Computed values

Q: What does r2SCAN+rVV10 give for PtRhSe4 in C2/m?
A: The interband contribution to ε2 at 0.5 eV is 8.9, the interband contribution to ε2 at 0.75 eV is 21, the interband contribution to ε2 at 1 eV is 29, the interband contribution to ε2 at 1.25 eV is 22, the interband contribution to ε2 at 1.5 eV is 18 and the interband contribution to ε2 at 2 eV is 19.

Task: estimate the r²SCAN result for Al12 Mg1 Y4 in Im3̄m, #229.
Answer: interband contribution to ε2 at 0.5 eV 104, interband contribution to ε2 at 0.75 eV 47, interband contribution to ε2 at 1 eV 47, interband contribution to ε2 at 1.25 eV 45, interband contribution to ε2 at 1.5 eV 42 and interband contribution to ε2 at 2 eV 28

Q: What does r²SCAN give for Cu4 Mg1 Sc3 in R3̄m, #166?
A: The interband contribution to ε2 at 3 eV is 8.0 and the interband contribution to ε2 at 5 eV is 9.3.

Task: estimate the r2SCAN+rVV10 result for Sn6AsTe3S2 in C2/m.
Answer: interband contribution to ε2 at 0.5 eV 25, interband contribution to ε2 at 0.75 eV 9.8, interband contribution to ε2 at 1 eV 11, interband contribution to ε2 at 1.25 eV 26, interband contribution to ε2 at 1.5 eV 46 and interband contribution to ε2 at 2 eV 48

Q: What does r²SCAN give for BaCuZn4 in C2/m?
A: The interband contribution to ε2 at 0.5 eV is 66, the interband contribution to ε2 at 0.75 eV is 44, the interband contribution to ε2 at 1 eV is 38, the interband contribution to ε2 at 1.25 eV is 37, the interband contribution to ε2 at 1.5 eV is 30 and the interband contribution to ε2 at 2 eV is 26.

Task: estimate the r²SCAN result for In2 La1 Sc2 in P4/mbm, #127.
Answer: interband contribution to ε2 at 0.5 eV 73, interband contribution to ε2 at 0.75 eV 38, interband contribution to ε2 at 1 eV 29, interband contribution to ε2 at 1.25 eV 26, interband contribution to ε2 at 1.5 eV 20 and interband contribution to ε2 at 2 eV 19

Q: What does r²SCAN give for Au14 Ga1 Mg1 in P4/mmm, #123?
A: The interband contribution to ε2 at 3 eV is 9.2 and the interband contribution to ε2 at 5 eV is 4.7.

Q: What does r²SCAN give for In1 Ir1 Pt1 Zr1 in I4̄m2, #119?
A: The interband contribution to ε2 at 0.5 eV is 48, the interband contribution to ε2 at 0.75 eV is 35, the interband contribution to ε2 at 1 eV is 31, the interband contribution to ε2 at 1.25 eV is 28, the interband contribution to ε2 at 1.5 eV is 25 and the interband contribution to ε2 at 2 eV is 25.

Task: estimate the r²SCAN result for Ag1 Au6 Ca2 in P3̄m1, #164.
Answer: interband contribution to ε2 at 3 eV 6.8 and interband contribution to ε2 at 5 eV 5.3

Task: estimate the r²SCAN result for Cr1 Ti2 V3 in R3̄m, #166.
Answer: interband contribution to ε2 at 3 eV 18 and interband contribution to ε2 at 5 eV 8.6

Task: estimate the r²SCAN result for La6Ir3Au2 in C2/m.
Answer: interband contribution to ε2 at 3 eV 12 and interband contribution to ε2 at 5 eV 6.8

Task: estimate the r2SCAN+rVV10 result for Pd2RhTe6 in C2/m.
Answer: interband contribution to ε2 at 0.5 eV 71, interband contribution to ε2 at 0.75 eV 48, interband contribution to ε2 at 1 eV 42, interband contribution to ε2 at 1.25 eV 36, interband contribution to ε2 at 1.5 eV 32 and interband contribution to ε2 at 2 eV 23